MnCo2Ir (P4/nmm) was studied in r²SCAN, where its formation energy per atom equals -0.1 eV/atom. As4Ga2GeZn (I-42m) was studied in r²SCAN, where its formation energy per atom equals -0.3 eV/atom. Within r²SCANh, GaLa2P (Cmcm) is found to have a formation energy per atom of -1.3 eV/atom. MgZn7Co16S32 (P-43m) was studied in r²SCAN, where its formation energy per atom equals -0.7 eV/atom. Ir2Te6W (P-1) was studied in r²SCAN+rVV10, where its formation energy per atom equals -0.2 eV/atom. O4STi (P212121) was studied in r²SCAN+U+rVV10, where its formation energy per atom equals -2.2 eV/atom. Fe7GaRh4 (P-3m1) was studied in r²SCAN, where its formation energy per atom equals -0.3 eV/atom. As2Ba5C (P21) was studied in r²SCAN, where its formation energy per atom equals -0.9 eV/atom.